formula, symmetry, system, theory, ΔHf of the defect at EF = E_VBM + Eg/2 in its most favorable growth limit [eV]
AlBeHgCuTe4, Pc, H interstitial defect (H_i), "the study of a defect (r2SCAN, against HSE06's band edges)", 1.61
Ba3Ge2Te6, R-3c, H interstitial defect (H_i), "the study of a defect (r2SCAN, against HSE06's band edges)", 1.67
GaBePSe, R3m, P-site Si (SiP), "the study of a defect (r2SCAN, against HSE06's band edges)", 1.07
Mg2TlSn2As5, P1, Ge on Tl's site, "the study of a defect (r2SCAN+rVV10, against HSE06's band edges)", -0.96